First-principles data

Formula & Theory & Remark & Schottky barrier Φ$_{n}$ [eV] & Schottky barrier Φ$_{p}$ [eV] \\
\hline
RhGe on Si(111) & r2SCAN with HSE06 band edges & - & 0.490 & 0.629 \\
Im-3m Cr(111) on P21/m V2O5(001) & r2SCAN+rVV10 with HSE06 band edges & this method failed a lab check: a barrier's change between two metals on one substrate & 0.285 & 2.55 \\
Cmcm SrSn(111) on I-42m NiSi3P4(100), fit 2 & r2SCAN+rVV10 with HSE06 band edges & this method failed a lab check: a barrier's change between two metals on one substrate & 0.581 & 0.331 \\
tetragonal Fe$_{2}$B(101) contact to cubic LiI(100) & r2SCAN+rVV10 with HSE06 band edges & this method failed a lab check: a barrier's change between two metals on one substrate & 2.50 & 2.47 \\